Computed values

HSE06 on r2SCAN geometries run on amorphous InGaZnO4 generated with a cooling rate of 3 K/ps, O atom (bonded to 1 In, 1 Ga and 1 Zn; to 2 In, 1 Ga and 1 Zn without the defect; 3.70 Å from the defect) at interstitial H (charge -1; as a hydroxyl; nearest metals Ga at 2.4 Å, In at 2.6 Å, Ga at 2.7 Å, Ga at 2.9 Å and Zn at 3.1 Å) (remark: such values missed their lab check; a learned potential made the glass; metals trap two of the electrons, and in HSE06 such forms are almost never as stable as charge +1) finished: oxygen-17 quadrupolar coupling C_Q = -3.29 MHz